First-principles data

According to r2SCAN+DMFT at 600 K with a fixed double counting, Zn₂PdCo₂ (I4/mmm) (double counting: fixed, bands: r2scan, kelvin: 600) has a proportion of states on the magnetic ions at the poorer edge of the DMFT band gap, defined as 0 if the gap is absent or set by a broad band of 0.00 %. According to r2SCAN+rVV10, a Cd₃SeS₂(011̄2) slab (P3̄m1) has an ionization potential (IP) of 5.56 eV. At the DFT (r2SCAN) level, GaNi₁₈O₃₈ (R3̄) shows a crystallographic density D_x of 4.94 g cm⁻³, an atomisation energy per atom of 4.31 eV/atom and an electronic DOS g(E_F) of 0.30 per eV per atom. At the hybrid DFT (HSE06) level, RuXeF7 (P21/c) shows a calculated energy gap of 3.51 eV. At the r2SCAN+U level, SrMn3O4 (C2/m) shows a magnetic moment of 0.00 μ_B/atom. According to hybrid DFT (HSE06), BaAgO2 (P4/mmm) has a magnetic moment of 0.00 μ_B/atom. At the r2SCAN+U level, Tc₃Cu₂Sr₃O₁₀ (P1) shows a crystallographic density D_x of 6.34 g cm⁻³ and an energy relative to the most stable decomposition products of 49 meV per atom. At the r2SCAN+rVV10 level, Tc₂SBr₂Cl₄ (C2/m) shows a formation energy per atom of -0.71 eV/atom.